Computed values

## Sc4MoWN8 (space group #22)
MS-B86bl results
hole effective mass mh* harmonically averaged over directions: 0.976 m_e
excess enthalpy over a mechanical mixture of Fddd Sc2WN4 and Fddd Sc2MoN4: 0.092 meV per atom

## TiMnMo (space group #74)
PET-OMat-S (machine-learned potential) results
lowest optical phonon frequency at Γ (imaginary shown as negative): 131.1 cm-1

## C15 ScNi2
PBEsol results
bulk resistivity at room temperature: 27.8 μΩ·cm

## ScSeF (space group #12), biaxially strained by +2.25% in the (001) plane
HSE06+D3 results
unit cell dimension a: 9.611 Å
b-axis lattice constant: 3.822 Å
cell length c: 6.326 Å
crystal density: 4.322 g/cm3
mean nearest-neighbour (NN) spacing: 2.328 Å
shortest bond length from F to its first coordination sphere: 2.179 Å

## Zn6S5Te (space group #8)
PET-OMat-S (machine-learned potential) results
bulk modulus B0: 62 GPa

## TiVCo2Bi2 (space group #115)
r2SCAN+rVV10 results
remark: doubtful
calculated energy gap: 0.00 eV

## MgAl2Se4 (space group #166)
rVV10 results
lowest optical phonon frequency at Γ (imaginary shown as negative): 40.18 cm-1

## wurtzite-derived ZnSiN2
r²SCAN results
longest Zn bond length in the first coordination shell: 2.053 Å

## Na3InI3Cl3 (space group P1)
PET-OMAD-S (machine-learned potential) results
GH: 6.96 GPa
Young's modulus (Voigt–Reuss–Hill average): 18.51 GPa
maximum phonon frequency at Γ (simulation cell): 225.3 cm-1
Hill-averaged Poisson ratio: 0.329
aggregate compressional wave velocity VP: 2.743 km s⁻¹
polycrystalline transverse sound velocity: 1.384 km s⁻¹

## MgZnTe2 (space group #122), biaxially strained by +0.5% in the (110) plane
HSE06 results
calculated energy gap: 2.64 eV

## MgMoSe4 (space group C2/c), +1.5% biaxial strain in the (010) plane
rVV10 results
remark: without LO-TO splitting
highest Γ-point phonon frequency: 311 cm-1

## PdAg (space group P-6m2)
PBEsol+DMFT results
calculated energy gap: 0.00 eV